Computed values

At the r2SCAN+rVV10 level, Mo(NtBu)2(NMe2)2 adsorbed on amorphous SiO2 with 2.1 OSiMe3 and 2.1 OH per nm² (coverage 0.69 per nm², intact) (remark: one small patch, and a learned potential made the glass; the surface is metastable, as it has a lower form) shows a shortest nonbonded distance from adsorbate H to surface O of 2.31 Å and a largest change in Mo-N bond length on adsorption of -0.010 Å.
At the r2SCAN+rVV10 level, ZrCp2Me2 adsorbed on hydroxylated α-Al2O3(0001), with 15.3 bridging OH per nm² (coverage 0.73 per nm², intact) shows a shortest nonbonded distance from adsorbate H to surface O of 2.29 Å and a largest change in Zr-C bond length on adsorption of 0.014 Å.